At the r2SCAN meta-GGA level, the (110) surface plane of triclinic La$_{2}$MgGeO$_{6}$ (P$\bar{1}$) shows a specific surface energy of 1.4 J m⁻².